{"formula": "YPd2B2C", "sg": "I4/mmm, #139", "xc": "PET-OMat-S (machine-learned potential)", "cell volume per atom [A^3/atom]": 12.8}
{"formula": "BiTe", "sg": "R-3m, #166", "xc": "DFT-PBEsol", "lattice parameter along the a axis [angstrom]": 4.780, "lattice constant c [angstrom]": 9.684, "theoretical density [g/cm^3]": 8.750, "average distance from each atom to its closest neighbor [angstrom]": 3.197, "shortest center-to-vertex distance in the Te coordination polyhedron [angstrom]": 3.197, "maximum distance from Te to its first-shell neighbors [angstrom]": 3.197, "experiment": "BiTe (tsumoite, hexagonal, P-3m1): density = 8.16 g/cm³"}